{"compound": "CuAuSi2", "space_group": "P2/m", "method": "DFT-r2SCAN", "elastic constant C11 [GPa]": 114, "elastic constant C12 [GPa]": 59.5, "elastic constant C13 [GPa]": 72.1, "elastic constant C22 [GPa]": 305, "elastic constant C23 [GPa]": 109, "elastic constant C33 [GPa]": 176}
{"compound": "NiZnP4O12", "space_group": "C2/c", "method": "r2SCAN+U", "elastic constant C46 [GPa]": -3.0}
{"compound": "CrMn4O8", "space_group": "C2/m", "method": "r2SCAN+U", "elastic constant C11 [GPa]": 276, "elastic constant C12 [GPa]": 76.1, "elastic constant C13 [GPa]": 45.0, "elastic constant C22 [GPa]": 319, "elastic constant C23 [GPa]": 48.6, "elastic constant C33 [GPa]": 110}
{"compound": "Sc2Te3 (scandium(III) telluride)", "space_group": "P21/m", "method": "r2SCAN+rVV10", "elastic constant C46 [GPa]": 5.9}
{"compound": "CoLa4LiO8", "space_group": "Cmmm", "method": "r2SCAN+U", "elastic constant C11 [GPa]": 243, "elastic constant C12 [GPa]": 104, "elastic constant C13 [GPa]": 89.3, "elastic constant C22 [GPa]": 282, "elastic constant C23 [GPa]": 98.7, "elastic constant C33 [GPa]": 208}
{"compound": "NbO2 (niobium dioxide)", "space_group": "P21/c", "method": "DFT-r2SCAN", "elastic constant C46 [GPa]": -6.8}
{"compound": "CuMg2Sc", "space_group": "Cmcm", "method": "DFT-r2SCAN", "elastic constant C44 [GPa]": 40.5, "elastic constant C55 [GPa]": 64.1, "elastic constant C66 [GPa]": 36.0}
{"compound": "CaRhIrGe2", "space_group": "I-4m2", "method": "DFT-r2SCAN", "elastic constant C11 [GPa]": 230, "elastic constant C12 [GPa]": 90.9, "elastic constant C13 [GPa]": 70.9, "elastic constant C33 [GPa]": 180, "elastic constant C44 [GPa]": 60.1, "elastic constant C66 [GPa]": 98.1}